Calculated properties

Formula  Space group  Theory  Result
copper indium fluoride (Cu₂InF₆)  P1̄, no. 2  r²SCAN+U  E_above_hull 89 meV per atom; D_calc 5.09 g/cm³
Zr3CP  Cmcm  r²SCAN  bulk elastic modulus 165 GPa
yttrium iridium phosphide (YIr₂P₂)  P4/nmm, no. 129  r²SCAN  NN Ir–P separation 2.33 Å; NN Y–P separation 3.08 Å
Pb5Sn3Br16  Cm  r²SCAN+rVV10  average volume per atom 36.2 Å^3/atom
Ta-Pt-Sn compound TaPt₁₂Sn₃  P4/mmm, no. 123  r²SCAN  interband part of Im ε(ω) at a photon energy of 0.5 eV 24; interband part of Im ε(ω) at a photon energy of 0.75 eV 17; interband part of Im ε(ω) at a photon energy of 1 eV 22; interband part of Im ε(ω) at a photon energy of 1.25 eV 29; interband part of Im ε(ω) at a photon energy of 1.5 eV 25; interband part of Im ε(ω) at a photon energy of 2 eV 34
barium rhodium zirconium oxide (Ba₂RhZrO₆)  Fm3̄m, no. 225  r²SCAN  NN Rh–O separation 2.01 Å; NN Zr–O separation 2.09 Å; NN Ba–O separation 2.89 Å
rubidium cerium actinium oxide (Rb₃CeAc₃O₈)  R3̄m, no. 166  r²SCAN  per-atom electron population of the occupied Ac(6d) states 1.1; barycentre of the filled part of the Ac 6d band referenced to the valence band edge E_v -1.49 eV; per-atom electron population of the occupied Ac(5f) states 0.5; barycentre of the filled part of the Ac 5f band referenced to the valence band edge E_v -0.97 eV; per-atom electron population of the occupied O(2p) states 4.9; barycentre of the filled part of the O 2p band referenced to the valence band edge E_v -1.05 eV
C₁₀H₈BCl₂N₂  P1̄, no. 2  r²SCAN+rVV10  m*_DOS (electrons) 4.0 mₑ; conduction-band effective DOS at room temperature 2e+20 cm⁻³; energy offset of the second conduction band from the first 0.80 eV; m_h* 1.9 mₑ; m*_DOS,h 3.4 mₑ; effective density of states for holes at room temperature 1.6e+20 cm⁻³
chromium iron nitride (Cr₂FeN)  Cmcm, no. 63  r²SCAN  average volume per atom 10.8 Å^3/atom
lutetium bismuth oxide (LuBiO₄)  P2/c, no. 13  r²SCAN  bulk elastic modulus 148 GPa
BiFeAs₂O₈  I4̄m2, no. 119  r²SCAN+U  calculated E_g 0.84 eV
nickel iron sulfide (NiFeS₄)  P2₁/c, no. 14  r²SCAN  per-atom electron population of the occupied Ni(3d) states 8.5; barycentre of the filled part of the Ni 3d band referenced to the valence band edge E_v -2.84 eV; per-atom electron population of the occupied Fe(3d) states 6.8; barycentre of the filled part of the Fe 3d band referenced to the valence band edge E_v -1.79 eV; per-atom electron population of the occupied S(3p) states 4.4; barycentre of the filled part of the S 3p band referenced to the valence band edge E_v -5.00 eV
HfPt6Sn  P4/mmm  r²SCAN  bulk elastic modulus 230 GPa
scandium tantalum carbide (ScTaC)  Pmmn, no. 59  r²SCAN  volume-normalised absorption cross-section of a small spherical particle in water over 400–700 nm 20 μm²/μm³; volume-normalised absorption cross-section of a small spherical particle in water over 700–1350 nm 5.7 μm²/μm³
Sr-Mg-Zn compound SrMg₉Zn₂  I4₁/amd, no. 141  r²SCAN  ρλ along the worst axis 28.2 ×10⁻¹⁶ Ω m²
Pt-Cu-Au compound PtCu₂Au₃  C2/m, no. 12  r²SCAN  Bader partial charge averaged over Pt sites -0.41 e; Bader partial charge averaged over Cu sites 0.36 e; Bader partial charge averaged over Au sites -0.10 e